Simulation summary

## Ti₃Pt₃Ge₂C [I4̄m2, No. 119]
PET-OMAD-S (machine-learned potential) results
elastic constant C44: 33.19 GPa
Poisson's ratio (Hill average): 0.421
longitudinal speed of sound in a polycrystal: 4.531 km/s
transverse speed of sound in a polycrystal: 1.674 km/s
elastic Debye temperature: 223.7 K

## InSbSe₃ [Cmc2₁, No. 36]
mTASK results
calculated band gap: 0.9 eV
observed: InSbSe3 (α, orthorhombic): band gap 1.1 eV

## PtZnAg₂ [P6̄m2, No. 187]
DFT (PBEsol) results
volume: 15 Å³/atom

## SrAg₂GeSi [I4mm, No. 107]
MS-PBEl results
calculated band gap: 0.0 eV

## Au3SF2 [Immm], +0.8% uniaxial strain along [100]
vdW-DF2 results
density of states within about 0.2 eV of the Fermi level: 0.287 states/eV per atom
energy relative to the unstrained cell: 0.188 meV/atom
uniaxial stress, positive in tension: 0.310 GPa

## CdHg₂Mg₂Te₅ [R3m, No. 160]
HSE06 hybrid DFT results
calculated band gap: 0.9 eV

## Zr₃Ti₆C₂N [C2/m, No. 12]
PET-MAD-S 1.6 (machine-learned potential) results
shear modulus (Hill average): 82.08 GPa
Young's modulus (Hill average): 202.7 GPa
highest zone-centre vibration of the computed cell: 645.3 cm⁻¹
energy of mixing from ZrTi2N and ZrTi2C in the Cmmm structure: -5.040 meV/atom
Poisson's ratio (Hill average): 0.235
longitudinal speed of sound in a polycrystal: 6.645 km/s

## Cd₆S₂SeTe₃ [P3m1, No. 156]
r2SCAN meta-GGA results
density: 5.412 g/cm³
mean distance to the nearest neighbour: 2.661 Å
lattice constant a: 4.425 Å
lattice constant c: 21.72 Å
mean distance from the Cd site to its 4 nearest neighbours: 2.716 Å